Simulation summary

monoclinic RhIr$_{3}$Ge$_{4}$ (space group Pm, No. 6)
functional: DFT-r2SCAN
unscreened Drude ħω_p: 4.83 eV
minimum unscreened plasma energy over polarizations: 3.21 eV
lowest plasmon excitation energy: 20.97 eV
solar absorptivity of the opaque material: 50 %
light transmittance τ$_{v}$ of a 10 nm layer: 30 %
bandwidth of hyperbolic dispersion: 0.24 eV

orthorhombic La$_{2}$YAl$_{2}$ (space group Immm, No. 71)
functional: DFT-r2SCAN
V$_{zz}$ at the Al nucleus: 1.19 ×10²¹ V/m²
(V$_{xx}$ − V$_{yy}$)/V$_{zz}$ at the Al site: 0.96
magnitude of C$_{Q}$(Al): 4.23 MHz
highest pure quadrupole resonance frequency of aluminum: 1.13 MHz

SrB4O7 (space group Pmn21)
functional: DFT-r2SCAN
band gap pressure coefficient: 39.3 meV/GPa
calculated band gap volume deformation potential: -6.29 eV
calculated change in the smallest direct energy gap per unit volumetric strain: -5.95 eV
incompressibility K: 160 GPa

monoclinic Ca(BF$_{4}$)$_{2}$ (space group C2/m, No. 12)
functional: r²SCAN+rVV10 shifted to the HSE06 gap
long-wavelength refractive index: 1.40
clamped-ion dielectric permittivity ε(∞): 1.95
index of refraction at 589 nm: 1.40
long-wavelength refractive-index anisotropy: 0.020
refractive-index anisotropy at 589 nm: 0.020
Abbe number: 150
observed: Ca(BF4)2 (Pbca): refractive index = 1.36 (single crystal, at 589 nm, middle principal value), size of the birefringence = 0.002 (single crystal, at 589 nm)